Si hopping along O-Si⁴⁺-O at a Si(110)/SiO2 interface, model D (around 8: Si-O-Si 127° and 136°)
functional: HSE06
E_f (relative to the atom in c-Si): 4.64 eV

Be migration along the O–Ge–O path in amorphous SiO2 with Ge substituted for Si⁴⁺ (model E, site 141, Si–O–Si angles 164° and 120°)
functional: r2SCAN (VASP, relaxed, arrangements: 8, force limit: 0.015)
E_f (relative to the atom in c-Si): -0.86 eV

SiO2/Si(110) interfacial Si migration path Al-Si(III)-O with Si(0) replaced by Al (model E, entry no. 54, r(Si-Si) = 2.30 Å, θ(Si-O-Si) = 146°)
functional: HSE06
E_f (relative to the atom in c-Si): 2.13 eV
ΔE of the hop: 2.28 eV
activation energy for migration: 3.16 eV

a-SiO2 model A at +2.0% applied strain with Ca migrating along O-Si(IV)-O around site 103 (Si-O-Si = 146° and 131°)
functional: r2SCAN (CP2K, on a learned potential's structure)
E_f (relative to the atom in c-Si): -1.95 eV

Ge hopping along Si⁰-Si³⁺-O at a Si(110)/SiO2 interface, model D (entry 14: Si-Si 2.34 Å, Si-O-Si 127°) at -0.1% strain
functional: HSE06 (CP2K, on a learned potential's structure, mesh: 2)
E_f (relative to the atom in c-Si): 3.78 eV

O making the Si(0)-Si(+3)-O diffusion jump at the (110)-oriented Si/SiO2 boundary strained by +1.0% (structural model H, entry no. 52: 2.31 Å Si-Si bond, 146° Si-O-Si angle)
functional: r2SCAN (VASP, on a learned potential's structure, mesh: 2)
E_f (relative to the atom in c-Si): -1.29 eV

S jump along Si(0)-Si(2+)-O in model B of the SiO2/Si(001) interface (entry 20, with Si-Si distance 2.36 Å and Si-O-Si angle 142°)
functional: HSE06
E_f (relative to the atom in c-Si): -1.20 eV

nitrogen diffusion via O-Si⁴⁺-O around site 40 in amorphous SiO2 model A (Si-O-Si bond angles of 128° and 128°)
functional: HSE06
E_f (relative to the atom in c-Si): 3.63 eV
ΔE of the hop: -1.12 eV
activation energy for migration: 2.14 eV

P migration along the Si⁰-Si³⁺-O path at a rough Si(001)/SiO2 interface (entry 2, Si-Si bond length 2.27 Å, Si-O-Si angle 124°)
functional: HSE06
E_f (relative to the atom in c-Si): 2.96 eV
ΔE of the hop: 2.09 eV
activation energy for migration: 2.27 eV

Si(110)/SiO2 interface model A with Bi migrating along the 131° Si3+–O–Si4+ linkage across site 6
functional: HSE06
E_f (relative to the atom in c-Si): 1.95 eV

H jump across Si(II)-O-Si(III) bridge no. 12 (bond angle 134°) in model D of the SiO2/Si(110) interface
functional: HSE06
E_f (relative to the atom in c-Si): -0.46 eV

elementary diffusion step of Pb across the O–Ge–O unit, with Si(IV) replaced by Ge, at the SiO2-on-Si(111) boundary (structural model A, around site 1, 117° and 117° Si–O–Si bridges)
functional: HSE06 (VASP, on relaxed structures, arrangements: 3)
E_f (relative to the atom in c-Si): 0.7 eV

Sb hopping along Si⁰-Si²⁺-O at a thick Si(001)/SiO2 interface, model C (entry 30: Si-Si 2.33 Å, Si-O-Si 141°)
functional: r2SCAN (VASP, on a learned potential's structure, mesh: 2)
E_f (relative to the atom in c-Si): 3.52 eV

As moving between two O atoms bonded to the same Si⁴⁺ at the Si(111)/SiO2 interface (model A, around site 14, with Si–O–Si angles of 139° and 118°)
functional: HSE06 (VASP, on relaxed structures, arrangements: 3)
E_f (relative to the atom in c-Si): 6.05 eV

carbon migrating through the Si⁰-Si³⁺-O linkage in model G of the SiO2/Si(110) interface (entry 17, with Si-Si distance 2.33 Å and Si-O-Si bond angle 136°)
functional: HSE06 (VASP, on relaxed structures, hybrid on mesh: True)
E_f (relative to the atom in c-Si): 0.65 eV

Ar jump along Si(0)–Si(III)–O at the thick SiO2/Si(001) interface (structure F, entry 7, with a Si–Si distance of 2.35 Å and a Si–O–Si angle of 131°)
functional: PET-MAD (a learned potential, repeats: 2x2x1)
E_f (relative to the atom in c-Si): -6.67 eV

B hopping along Si³⁺-O-Ge(for Si⁴⁺) at a Si(110)/SiO2 interface, model E (across 2: Si-O-Si 121°)
functional: HSE06
E_f (relative to the atom in c-Si): 2.56 eV
ΔE of the hop: -0.920 eV

bromine migration via Si³⁺–Si³⁺–O in a-SiO2 with an O vacancy (entry 3, d(Si–Si) = 2.32 Å, ∠Si–O–Si = 119°)
functional: HSE06
E_f (relative to the atom in c-Si): -1.95 eV

Yb hopping along O-Si⁴⁺-O in amorphous SiO2, model A (around 110: Si-O-Si 150° and 144°) at +2.0% strain
functional: PET-MAD (a learned potential)
E_f (relative to the atom in c-Si): -4.45 eV

H migration along P–Si⁴⁺–O (P substituting for O) in amorphous SiO2 (model E, around site 31, Si–O–Si angles 120° and 120°)
functional: HSE06
E_f (relative to the atom in c-Si): -2.96 eV
ΔE of the hop: 2.19 eV
activation energy for migration: 2.36 eV

Si migration along the O–Si⁴⁺–NH path (NH substituting for O) at the Si(001)/SiO2 interface (model A, around site 19, Si–O–Si angles of 144° and 155°)
functional: HSE06
E_f (relative to the atom in c-Si): 2.73 eV
ΔE of the hop: 0.830 eV
activation energy for migration: 1.98 eV